Simulation summary

Ni3Cu3Sn2 in Pm by DFT-PBE -> shortest bond length from Cu to its first coordination sphere 2.548 Å, maximum first-shell Cu–neighbour separation r_max 2.799 Å
Cu4Na2S3 in C2/m by DFT (r2SCAN) -> shortest bond length from Cu to its first coordination sphere 2.251 Å, maximum first-shell Cu–neighbour separation r_max 2.789 Å
Sc2Cu2S3Se in C2 by DFT-PBEsol -> shortest bond length from Cu to its first coordination sphere 2.272 Å, maximum first-shell Cu–neighbour separation r_max 2.444 Å
W2InCuO8 in C2/c, (001)-plane biaxial strain: +1% by DFT-PBEsol (remark: doubtful) -> shortest bond length from Cu to its first coordination sphere 2.030 Å
Cu7NaO4 in C2/m by DFT-PBE -> shortest bond length from Cu to its first coordination sphere 1.830 Å, maximum first-shell Cu–neighbour separation r_max 1.885 Å
copper diphosphide in P21/c by DFT-PBEsol -> shortest bond length from Cu to its first coordination sphere 2.234 Å, maximum first-shell Cu–neighbour separation r_max 2.439 Å
CuNiRh2 in Cm by DFT (LDA) -> shortest bond length from Cu to its first coordination sphere 2.519 Å, maximum first-shell Cu–neighbour separation r_max 2.626 Å
Cu3TaTe3Se in R3m, +1.2% biaxial strain in the (10-10) plane by DFT-PBEsol (remark: doubtful) -> shortest bond length from Cu to its first coordination sphere 2.424 Å, strain component in the direction normal to (10-10) -0.710 %
CuYOS in Pmm2, P = 10 GPa by DFT-PBEsol (remark: doubtful) -> shortest bond length from Cu to its first coordination sphere 2.023 Å
CuMnB8 in C2/m by DFT-PBEsol -> shortest bond length from Cu to its first coordination sphere 2.034 Å, maximum first-shell Cu–neighbour separation r_max 2.342 Å
Cu2Zr3Hf in P2/m by DFT-PBE -> shortest bond length from Cu to its first coordination sphere 2.838 Å, maximum first-shell Cu–neighbour separation r_max 3.223 Å
CuC5N3H4S in P21 by PBE+D3(BJ) -> shortest bond length from Cu to its first coordination sphere 1.885 Å, maximum first-shell Cu–neighbour separation r_max 1.987 Å
CuSbF4 in Cmmm by DFT-PBEsol (remark: doubtful) -> shortest bond length from Cu to its first coordination sphere 2.146 Å
InCu2ScO4 in C2/m, ε_[001] = +1%, uniaxial by DFT-PBEsol (remark: doubtful) -> shortest bond length from Cu to its first coordination sphere 1.816 Å